DFT results

With HSE06-D3(BJ)//r²SCAN+rVV10, we obtain for the reaction O-Sn(tBu)(NMe2)2* + H2O → O-Sn(tBu)(NMe2)(OH)* + HNMe2 (co-reactant's ligand exchange; following O-H* + Sn(tBu)(NMe2)3 → O-Sn(tBu)(NMe2)2* + HNMe2; the grafted Sn is bonded to one O of the surface) on hydroxylated bixbyite In2O3(111), with 3.4 bridging OH per nm² (1.78 nm² cell) (remark: r2SCAN+rVV10 missed its lab check on barriers; a higher saddle may lie on the way) a barrier height referenced to the adsorbed state of 1.23 eV, a transition state energy with respect to the isolated reactants of 0.48 eV and an activation energy of the reverse reaction starting from the adsorbed products of 0.56 eV.

Calculations on the etch step (*Si)(*SiH)2Si(OH) + HF(g) → (*SiH)2SiF(OH) + *SiH (HF breaking the Si-Si back bond) on slab of Si(110) whose top-layer atoms are each capped with one H (simulation box with 1.25 nm² in-plane area) with r²SCAN+rVV10 (remark: this method missed its lab check on barriers) yield an E_act (adsorbed reactants → TS) of 1.98 eV, a barrier height relative to the separated reactants of 1.53 eV and an energy barrier for the reverse reaction of 2.49 eV.

With HSE06-D3(BJ)//r²SCAN+rVV10, we obtain for the reaction Ga-O-H* + LaCp3 → Ga-O-La(C5H5)2* + CpH (next cycle's ligand exchange; following O-H* + GaMe3 → O-GaMe2* + CH4 and then O-GaMe2* + H2O → O-GaMe(OH)* + CH4 and then O-GaMe(OH)* + H2O → O-Ga(OH)2* + CH4; the grafted Ga is bonded to one O and one OH of the surface) on α-cristobalite SiO₂(101) slab with 4.9 single Si–OH groups per square nanometer of surface (simulation box cross-sectional area: 1.63 nm2) (remark: r2SCAN+rVV10 missed its lab check on barriers; the reference surface relaxed to a lower form; the starting fragment isn't quite the equation's) an E_act (adsorbed reactants → TS) of 0.60 eV, an E_TS relative to the separated reactants of -0.95 eV, an E_a,rev (from adsorbed products) of 0.75 eV and an overall barrier E_b (biggest climb from any state to a downstream state, up to and including desorption) of 0.84 eV.

Calculations on the etch step (*Ge)2Ge(OH)2 + HF(g) → (*Ge)GeF(OH)2 + *GeH (HF breaking the Ge-Ge back bond; once the site has reacted with 1 H2O) on H-Ge(100) surface (2×1, 1 H on each dimer atom) (simulation box with 1.28 nm² in-plane area) with HSE06-D3(BJ)//r²SCAN+rVV10 with a ωB97M-V cluster correction (remark: r2SCAN+rVV10 missed its lab check on barriers) yield an E_act (adsorbed reactants → TS) of 2.13 eV, a barrier height relative to the separated reactants of 1.60 eV and an energy barrier for the reverse reaction of 1.79 eV.

With RPBE//r²SCAN+rVV10, we obtain for the reaction N-AlCl2* + NH3 → N-AlCl(NH2)* + HCl (co-reactant's ligand exchange; following N-H* + AlCl3 → N-AlCl2* + HCl; the grafted Al is bonded to one N and two NH2 of the surface) on β-Si3N4(0001) with 6.0 NH2 and 6.0 NH per nm² (1.50 nm² cell) (remark: r2SCAN+rVV10 missed its lab check on barriers) a highest minimum-to-saddle barrier of 0.99 eV.

Calculations on the etch step (*Ge)(*GeF)(*Si)SiF → (*Ge)(*Si)SiF2 + *Ge (F moving from its neighbour; once the site has reacted with 1 F2) on bare Si₀.₅Ge₀.₅(100) in the p(2×2) buckled-dimer reconstruction (simulation box with 1.22 nm² in-plane area) with HSE06-D3(BJ)//r²SCAN+rVV10 (remark: r2SCAN+rVV10 missed its lab check on barriers; one random arrangement of the alloy) yield an E_a of 1.22 eV and an energy barrier for the reverse reaction of 1.09 eV.

Calculations on the reaction O-H* + InMe3 → O-InMe2* + CH4 (first ligand exchange) on hydroxylated monoclinic HfO2(-111), with 2.3 terminal OH and 2.3 bridging OH per nm² (1.31 nm² cell) with ωB97M-V//r²SCAN+rVV10 (remark: r2SCAN+rVV10 missed its lab check on barriers) yield a barrier height referenced to the adsorbed state of 0.85 eV, a transition state energy with respect to the isolated reactants of -0.56 eV, an activation energy of the reverse reaction starting from the adsorbed products of 1.52 eV and a max(E_j − E_i) over all states i and later states j of the reaction path, including the desorbed state of 0.85 eV.

With rev-vdW-DF2 on r²SCAN+rVV10 geometries, we obtain for the reaction Ti-O + NH3 → Ti-NH2 + H-O of one molecule with one Ti-O bond in TiSi₂O₆ in the amorphous state (at the bond with the lowest TS energy found) (remark: barely checked against measurements; a learned potential made the glass; probably about 0.2 eV too low, to judge by coupled cluster on molecules; the search is unsure in glasses with a metal; a higher saddle may lie on the way) an activation energy E_a from the lowest-energy pre-reaction state at the bond of 0.96 eV.

With rev-vdW-DF2//r²SCAN+rVV10, we obtain for the reaction AsH3(g) + CH3* → AsH2* + CH4(g) (exchange with a surface group; the molecule's H atom bonds to the surface group's C atom, and the rest of the molecule stays on the surface) at a surface Ga atom on otherwise clean GaAs(110) (a neighbouring As bears H, 1.35 nm² cell) (remark: not checked against measurements) a barrier height referenced to the adsorbed state of 1.00 eV, a transition state energy with respect to the isolated reactants of 0.47 eV and an activation energy of the reverse reaction starting from the adsorbed products of 1.54 eV.

With rev-vdW-DF2//r²SCAN+rVV10, we obtain for the reaction O-H* + O-Ga(OH)2* → (O)2Ga(OH)* + H2O (condensation; following O-H* + GaMe3 → O-GaMe2* + CH4 and then O-GaMe2* + H2O → O-GaMe(OH)* + CH4 and then O-GaMe(OH)* + H2O → O-Ga(OH)2* + CH4; the grafted Ga is bonded to one O and one OH of the surface) on hydroxylated (010) surface of β-Ga₂O₃ with terminal and bridging OH densities of 5.8 and 5.8 nm⁻², respectively (slab model with a 1.37 nm² lateral cell) (remark: not checked against measurements; a higher saddle may lie on the way; may be largely strain) an E_a of 0.46 eV and an activation energy of the reverse reaction starting from the adsorbed products of 0.03 eV.

With r²SCAN+rVV10, we obtain for the reaction F* + SiMe3* → SiMe3F (ligand's removal by a reducing agent's fragment; following SiMe3F → SiMe3* + F*; the grafted Si is bonded to one Ir of the surface) on bare Ir(111) (1.02 nm² cell) (remark: not checked against measurements) an E_a of 0.55 eV.

With r²SCAN+rVV10, we obtain for the reaction H(g) + CH3* → CH2* + H2(g) (abstraction by a radical) at a surface Si atom on otherwise H-covered 4H-SiC(0001) (a neighbouring Si bears H, 0.98 nm² cell) (remark: this method missed its lab check on barriers) a barrier height referenced to the adsorbed state of 0.33 eV, a transition state energy with respect to the isolated reactants of 0.25 eV, an activation energy of the reverse reaction starting from the adsorbed products of 0.50 eV and a max(E_j − E_i) over all states i and later states j of the reaction path, including the desorbed state of 0.33 eV.

Calculations on the etch step *Ta + *OH + HF(g) + H2O(g) → *Ta-F + H2O(g) + H2O(g) (HF turning OH into H2O, with H2O as the proton's relay) on amorphous Ta₂O₅ surface with a coverage of 4.7 OH/nm² (at a site with one Ta that starts bonded to O at 1.88, O at 1.89, O at 1.90, O at 1.91 and O at 2.05 Å, 1.27 nm² cell) with r²SCAN+rVV10 (remark: not checked against measurements; one patch of a glass that a learned potential made; the saddle may be that of another motion; the surface is metastable, as it has a lower form) yield an E_act (adsorbed reactants → TS) of 0.31 eV, a barrier height relative to the separated reactants of -1.28 eV and a reverse barrier height measured from the adsorbed product state of 0.77 eV.

Calculations on the etch step *AsH + HF(g) → F (on 1 Ga) + *AsH-H (HF splitting its H-F bond; once the site has reacted with 1 HF) on bare In0.5Ga0.5As(110) (1.46 nm² cell) with HSE06-D3(BJ)//r²SCAN+rVV10 (remark: not checked against measurements; a lower path may exist; the alloy is an ordered stand-in) yield an E_act (adsorbed reactants → TS) of 1.45 eV, a barrier height relative to the separated reactants of 0.46 eV and an energy barrier for the reverse reaction of 0.30 eV.

Calculations on the ligand transfer O* + SiF4 → O-SiF3* + F*, which hands F to a top Ti atom (originally bonded to 5 O) on bare rutile TiO2(110) (1.15 nm² cell) with HSE06-D3(BJ)//r²SCAN+rVV10 (remark: not checked against measurements; sensitive to the slab's thickness) yield an E(TS) − E(adsorbed state) of 0.36 eV, a TS energy relative to separated reactants of -0.29 eV, an energy barrier for the back reaction of 1.33 eV and an overall barrier height, max(E_j − E_i) for state j after state i of 0.36 eV.

With rev-vdW-DF2//r²SCAN+rVV10, we obtain for the reaction N-H* + SiH3(NiPr2) → N-SiH3* + HNiPr2 (first ligand exchange) on NH-terminated TiN(111) with NH at every N site of the next layer (slab model with a 0.93 nm² lateral cell) (remark: r2SCAN+rVV10 missed its lab check on barriers) a barrier height referenced to the adsorbed state of 1.46 eV, a transition state energy with respect to the isolated reactants of 1.00 eV, an activation energy of the reverse reaction starting from the adsorbed products of 2.15 eV and a max(E_j − E_i) over all states i and later states j of the reaction path, including the desorbed state of 1.46 eV.

With RPBE//r²SCAN+rVV10, we obtain for the reaction AsH2* → AsH* + H* (decomposition of an adsorbed fragment; the group's H moves to a surface Sb atom that is three or more bonds from its site, and its As atom bonds to a surface Ga atom that is two bonds from its site) at two bonded surface atoms (Ga-AsH2 and Sb-H) on otherwise clean GaSb(110) (1.58 nm² cell) (remark: r2SCAN+rVV10 missed its lab check on barriers; the surface rearranged as it relaxed) an E_a of 1.54 eV and an activation energy for the back reaction of 0.23 eV.